Calculated properties

With BEEF-vdW on rescaled rev-vdW-DF2 geometries, we obtain for MnP-type RhSi(011), Si termination, with N in a subsurface interstitial site (with b < a < c, 10.1 N/nm² adsorbed layer (8 per cell), its most weakly bound atom at the lowest-energy site 2.15–4.3 Å deep, the rest of the layer staying on the surface) (remark: the same calculation in rev-vdW-DF2 missed its lab check on pure metals; a whole plane shifted sideways, so it may depend on the slab's size; metastable, as a structure with a displaced host atom lies lower; reference state: metastable, as a structure with a displaced host atom lies over 1 eV lower) an E − E(N on surface) of 1.26 eV.
With rev-vdW-DF2, we obtain for a 4-layer stack of H-MoTe2 in AbA CaC AbA BaB stacking (stacking sequence read from the bottom up, capital letters denote anions) (remark: not checked against measurements; sensitive to the choice of valence shells) a binding energy per interface between layers of 23.20 meV Å⁻².
Calculations on Cu substituting for B in boron nitride (space group F-43m) (defect charge -1, spin magnetic moment 1 μB) with r²SCAN (remark: rough, as its electronic state depends on the k-points) yield a Cu off-centering distance d$_{off}$ of 0.00 Å.
Calculations on the etch step *In + *OH + HCl(g) + H2O(g) → *In-Cl + H2O(g) + H2O(g) (HCl turning OH into H2O, with H2O as the proton's relay) on hydroxylated bixbyite In2O3(111), with 3.4 bridging OH per nm² (1.78 nm² cell) with HSE06-D3(BJ)//r2SCAN+rVV10 (remark: not checked against measurements; includes a rearrangement after desorption) yield a total desorption energy of the two gaseous products of 1.49 eV.
Calculations on the reaction Mo(C6H6)2* → Mo(cyclo[CCHCHCHCHCH])(C6H6)* + H* on Si-terminated tetragonal MoSi2(112) precovered with 4.8 I per nm² (simulation cell of 1.65 nm² in the surface plane) with RPBE//rev-vdW-DF2 (remark: includes a transfer of charge that depends on the cell, and is probably overstated; the surface itself rearranges; the layer rearranges into a higher form than its reference, and a lower one may exist; only an estimate, as no saddle converged) yield a barrier height from the adsorbed reactant to the transition state of 3.27 eV.
With LAK on r2SCAN geometries, we obtain for an O atom (bonded to 2 Ga and 1 Zn; 2.48 Å from the defect) at interstitial H (charge -1; as H on metal; nearest metals Zn at 1.6 Å, Ga at 1.9 Å, Ga at 2.7 Å, Zn at 2.7 Å and Zn at 3.6 Å) in amorphous In-Ga-Zn oxide (In:Ga:Zn = 1:3:2) (remark: such values missed their lab check; a learned potential made the glass; usually not the lowest form at this charge) a C_Q(¹⁷O) of 3.87 MHz.
Calculations on the recoil ejection of O from the surface of (0001)-oriented ruthenium with 7.9 × 10¹⁴ oxygen atoms/cm² added to its bare surface (momentum imparted along the outward normal to the topmost atom, O, held to the surface by 3 O-Ru bonds, 0.76 nm² surface cell at 0 K) with r2SCAN molecular dynamics (remark: this method missed its lab check on differences between elements' cohesive energies) yield a recoil energy at the ejection threshold of 5.65 eV and a recoil threshold energy normalised by the frozen-atom removal energy of 1.03.
Calculations on GaAlAs$_{2}$ in the P-4m2 structure with 12.5% Si occupancy of the Ga sublattice (1.4×10²¹ cm⁻³) (ordered-alloy model without spin-orbit coupling, periodic arrangement of neutral dopant atoms, undoped bulk r2SCAN cell dimensions) with r²SCAN (remark: not checked against measurements) yield an E$_{c}$(Γ) − E$_{CBM}$ in the undoped host of 0.074 eV, a change in Γ-valley energy upon doping, measured from the conduction band edge of -0.024 eV, a Γ→M conduction valley energy at fraction 0.94 relative to the conduction band edge (undoped host) of 0.303 eV and a doping-induced change in the energy of the electron valley at 0.94 along the Γ→M line above the conduction band edge of 0.045 eV.
Calculations on atomic Rh on a single PtSe$_{2}$ sheet (1T polytype, isolated adatom) with r2SCAN+rVV10 yield a d$_{min}$(adatom–Se) at the lowest-energy adsorption site of 2.29 Å, a height h at the preferred adsorption site, above the top atom of the clean surface of 1.06 Å, a q$_{Bader}$ at the most stable adsorption site of 0.16 e and an abs(μ$_{spin}$) on the adatom (Hirshfeld, lowest site) of 0.54 Bohr magnetons.
With PBEsol on r2SCAN+rVV10 geometries, we obtain for an unsupported ($\bar{2}$01) nanosheet of 6 cation layers taken from the θ polymorph of Al$_{2}$O$_{3}$ (C2/m) (hkl for a 11.8 × 2.9 × 5.6 Å cell, 2×1 in-plane cell, +2 HF per face per 41 Å²) (remark: not checked against measurements; sensitive to the arrangement of H) an unsigned vacuum potential jump ΔV$_{vac}$ between opposite faces of 0.00 eV.
Calculations on a Ga atom (bonded to 4 O; 2.57 Å from the defect) at an O vacancy holding two H (charge 0; as two H on metals; the missing O was bonded to 3 Ga; nearest metals Ga at 1.9 Å, Ga at 2.3 Å, Ga at 2.4 Å, Ga at 2.9 Å and Ga at 3.0 Å) in In-Ga-O in the amorphous phase (In:Ga at. ratio 1:2) with r²SCAN (remark: not checked against measurements; a learned potential made the glass; with the core hole its sign may differ) yield a Ga 1s BE shift (initial state only) vs. mean Ga BE of the defect-free film of -0.53 eV and a Ga 1s BE shift (initial state only, same atom, defective minus pristine) of -0.33 eV.
With r2SCAN+rVV10, we obtain for a freestanding (111)-oriented monoclinic HfO$_{2}$ (P21/c) thin film with a thickness of 6 cation layers (Hf-site Al doping in the outermost metal layer, 2 Al and 1 vacant O site per 49 Å² of film, uncapped) (remark: this method missed its lab check) a ΔE$_{seg}$ vs. mid-slab site (< 0 if segregation is favored) of -1.002 eV per Al.
With RPBE//r2SCAN+rVV10, we obtain for the ligand transfer F* + AlH(CH3)2 → H* + AlF(CH3)2, which hands H to a top Si atom (originally bonded to 3 O and 1 F) on amorphous SiO2 with 4.1 F per nm² (1.45 nm² cell) (remark: r2SCAN+rVV10 missed its lab check on barriers; a higher saddle may lie on the way; one patch of a glass that a learned potential made; the surface is metastable, as it has a lower form) a ΔE‡ relative to the adsorbed state of 0.12 eV, a transition-state energy relative to the separated reactants of 0.18 eV, a barrier for the reverse step, starting from the adsorbed products of 0.60 eV and an overall energy barrier, desorption included (largest energy rise from any state to any later state) of 0.18 eV.
Calculations on the $\mathrm{Ti_{Ge}}$ defect in Ge (electrically neutral) with PBEsol (partly with r2SCAN force constants) + T-matrix (remark: not checked against measurements; from a small supercell, whose images affect the defect strongly; the host's gap nearly or wholly closes in this functional) yield a lowest phonon scattering resonance frequency (sharp or broad) from phase-shift analysis of 1.7 THz.
With ωB97M-V//ωB97X-D3(BJ), we obtain for the gas-phase abstraction SiH(N(CH3)2)3 + O → SiH(N(CH2)(CH3))(N(CH3)2)2 + OH (remark: this method missed its lab check on activation energies) an enthalpy barrier at 298 K with respect to the free reactants on the triplet potential energy surface of -6.7 kJ mol⁻¹.
With r2SCAN+rVV10, we obtain for a gain peak (mostly the symmetric B-H stretch of BH2 bonded to C and Si) in the infrared difference spectrum (after less before, reacting groups only, field normal to the surface, 20 cm-1 line width) of the step BH3(g) → BH2* + H* (at the two atoms of one dimer (bare Si and bare C)) on clean Si(001)-2×1 (2.4 nm² cell) (remark: not checked against measurements; the product may have lower forms) an IR intensity gained per cell (single-line equivalent at equal height) of 26 km/mol.
With RPBE//rev-vdW-DF2, we obtain for the elementary step NH$_{2}$NH* + * → NH$_{2}$* + NH* on Rh(100) a barrier height from the adsorbed reactant to the transition state of 0.51 eV.
With HSE06 on r2SCAN+rVV10 geometries, we obtain for vacancy-compensated Be-doped ZrO$_{2}$ in the antipolar Pbca structure, 3.12% Be on cation sites, 1.56% V_O on O sites (ε$_{xx}$ = ε$_{yy}$ = +2% referred to the polar phase's (111) plane, this phase's own lowest-energy orientation, one SQS realization, Zr$_{31}$BeO$_{63}$) (remark: not checked against measurements) a calculated band gap (counting any defect levels) of 5.2 eV.
Calculations on hexagonal ZnO (space group #186) (hexagonal wurtzite, stretched by the same strain along both axes in (11$\bar{2}$0), thickness unconstrained) with GGA-PBEsol (remark: not checked against measurements) yield a biaxial σ$_{ideal}$ (true stress, first peak) of 23.7 GPa and an engineering strain at the ideal biaxial strength of 13.3 %.
With HSE, we obtain for Cu on Y's site in cubic Y2O3 (space group Ia-3) (on the Y site with 6 O neighbours at a mean 2.28 Å, net spin 1 μB at charge -1 and 0 μB at charge -2) (remark: it has rearranged away from the named sites; the host also self-traps holes; such values missed their lab check) a spectral width of the emission at T = 0 K (h⁺ capture, initial q = -2) of 0.49 eV.
With r2SCAN with HSE06 band edges, we obtain for the $\mathrm{Cu_{i}}$ defect in orthorhombic PbZrO$_{3}$ (space group #55) (remark: a lower state may be missing; less sure for a partly filled d or f shell; the carriers may be the host's own; the host's gap is unsure) a (3+/2+) thermodynamic transition level above the valence band edge of 0.87 eV, a (3+/2+) thermodynamic transition level below the conduction band edge of 2.98 eV, a (2+/+) thermodynamic transition level above the valence band edge of 1.40 eV, a (2+/+) thermodynamic transition level below the conduction band edge of 2.46 eV, a (+/-) thermodynamic transition level above the valence band edge of 3.41 eV and a (+/-) thermodynamic transition level below the conduction band edge of 0.44 eV.
Calculations on the gas-phase dissociative ionization e⁻ + InH(NMe2) → InH + NMe2⁺ (rearranged) + 2 e⁻ with CCSD(T)//ωB97X-D3(BJ) (remark: not checked against measurements) yield an E$_{th}$ (thermochemical, 0 K) of 6.83 eV.
With r2SCAN+rVV10, we obtain for 2D NbOI$_{2}$ (monolayer, NbOI$_{2}$ prototype) (+2% strain on the halogen-bridged axis, other lattice vector held, relaxed from a polar initial guess) (remark: not checked against measurements) a 2D stress along the metal–O chain axis (sign convention: tension > 0) of 0.10 N/m and a 2D stress along the halogen-bridged axis (sign convention: tension > 0) of 1.36 N/m.
Calculations on SiHCl$_{3}$* → SiHCl$_{2}$* + Cl* on F-precovered, Si-terminated NbSi$_{2}$(10$\bar{1}$2) (16.3 F/nm²) (simulation cell of 1.53 nm² in the surface plane) with harmonic transition-state theory on RPBE//rev-vdW-DF2 (remark: the surface itself rearranges; the layer rearranges into a higher form than its reference, and a lower one may exist; an adsorbed state may be short-lived; the layer has a lower arrangement that the search missed; the barrier may be too high, as the path starts above the reactants' lowest state; may include a further rebuilding of the surface) yield a log10 of the reverse rate coefficient in s⁻¹ per surface site at 300 °C, for unit coverages of the reacting species of -15.8.